Computed values

The reaction Y-O + HF → Y-F + H-O of one molecule with one Y-O bond in amorphous Y2O3 (at one 2.25 Å bond picked as typical, with the attacked Y bonded to 6 O, and the leaving O to 4 Y at angles of 97°, 100° and 149° to the bond, in the product) was studied in r²SCAN+rVV10 (remark: a learned potential made the glass; other bonds change too; the molecule falls apart with no barrier; the attacked bond doesn't fully break), where its r(Y_attacked–O_leaving) equals 2.27 Å, its separation between the Y under attack and the incoming molecule's F equals 2.54 Å, its interatomic distance between the reacting molecule's F and the migrating H equals 3.82 Å and its d(O_leaving–H_transferred) equals 1.00 Å.